First-principles data

formula; symmetry; theory; EFG tensor eigenvalue V_zz for Sr [×10²¹ V/m²]; asymmetry parameter of the electric field gradient at Sr; modulus of the strontium nuclear quadrupole coupling e²Qq/h [MHz]; highest nuclear quadrupole resonance frequency of strontium [MHz]; EFG tensor eigenvalue V_zz for Ca [×10²¹ V/m²]; asymmetry parameter of the electric field gradient at Ca
ordered Sr0.5Ca0.5AuAl; #164; r²SCAN; -4.07; 0.00; 30.0; 5.00; 0.22; 0.00